formula; symmetry; system; functional; remark; result
RbNaPb2As2; P3m1; (11-20) surface, 10.7 Å film; DFT-HSE06; -; computed bandgap 0.75 eV
orthorhombic Ca2Rh4NiB4; Fmmm; substitutional copper on the rhodium site (Cu_Rh) (site 1 of 2), sublattice concentration 1/12; DFT-HSE06; -; energy of substitution 2.15 eV
tetragonal TaNbCo3Al3; P4mm; neutral aluminum vacancy (V_Al) (12-fold site), supercell size: 32 atoms, reference: pure elements; DFT-PBEsol; -; formation enthalpy 1.89 eV
orthorhombic Ti5Ru6Zn; Immm; neutral antisite zinc on the ruthenium sublattice (Zn_Ru) (next to 6 Ru, 6 Ti and 2 Zn), supercell size: 24 atoms, reference: pure elements; DFT-PBEsol; -; formation enthalpy 0.77 eV
In3Al5PAs7; Pm; neutral In vacancy (site 2 of 3), 32-atom cell; r2SCAN+D4; doubtful: the moment doesn't fit the electron count, so bands are partly filled on this k-mesh; "cell spin magnetic moment 0.889 μB; maximum atom-resolved spin moment 0.277 μB"
tetragonal Pt2Ag3; I4/mmm; (101) face, 11.0 Å thick; mBEEF; doubtful: it includes the strain energy of another functional's geometry; surface energy γ 1.04 J m-2
hexagonal Ga4Se3S; P-6m2; substitutional cadmium on the gallium site (Cd_Ga) (site 2 of 4), x_Cd = 3.12%; r2SCAN+D3(BJ); -; "lattice constant a 3.730 Å; unit cell dimension c 31.50 Å; average bond length at the dopant site (4 nearest neighbors) 2.514 Å; volume change per atom -0.137 %"
monoclinic W5Mo7; C2/m; -; MACE-MPA-0 (machine-learned potential); -; lowest ω_opt(Γ) (< 0 if imaginary) 96.93 cm-1
triclinic B4TeSe3S4; P1; -; PET-MAD-S 1.6+D3(BJ) (machine-learned potential); -; "Voigt–Reuss–Hill shear modulus 7.78 GPa; aggregate Young's modulus Y (VRH) 19.30 GPa; highest phonon frequency at q = 0 for the cell used in the calculation 939.2 cm-1; ν_VRH 0.241"
rhombohedral Pt3Pd5; R-3m; substitutional nickel on the palladium site (Ni_Pd) (site 3 of 3), sublattice concentration 1/20; MS0; doubtful: it includes the strain energy of another functional's geometry; energy of substitution -0.62 eV
ZnGa8Al2; Cmmm; Pb substituting for Al, 1 in 6; MACE-MPA-0 (machine-learned potential); doubtful: the cells may differ in a second way, such as a distortion that only some of them made, so their differences needn't come from the stated change; energy of substitution 0.14 eV
monoclinic SnPtS2Se2; Cm; 2D form, thickness 1 layer; HSE06+D3; doubtful; VBM depth below vacuum 6.01 eV
Na2MgSnSe4; I-4; (100) surface, 17.2 Å film; HISS; -; electron affinity χ 3.89 eV
orthorhombic BaMgSi; Pnma; (010) face, 11.9 Å thick; HISS+SOC; -; computed lowest direct bandgap 0.502 eV
tetragonal Mg2Au9Zn; P4/mmm; neutral gold vacancy (V_Au) (site 1 of 4), calculated in a cell of 24 atoms; DFT-r2SCAN; -; near-Fermi-level density of states (DOS, window half-width ≈ 0.4 eV) 0.259 states/eV per atom
Nb10Ga3Sn3; P1; neutral Nb vacancy (site 5 of 6), 32-atom cell; DFT-r2SCAN; -; near-Fermi-level density of states (DOS, window half-width ≈ 0.4 eV) 0.586 states/eV per atom